## MgCdZn2O4 (P4mm)
LDA results
volume: 10.3 Å3/atom

## W4CoNi (R-3m), at 9 GPa
PET-OMat-S (machine-learned potential) results
volume: 15.4 Å3/atom

## La4Se3S2O2 (Amm2)
AM05 results
volume: 24.7 Å3/atom

## CoIrMn2 (No. 12), +3% (001) biaxial strain
PET-OMat-S (machine-learned potential) results
remark: not the ground state
volume: 12.4 Å3/atom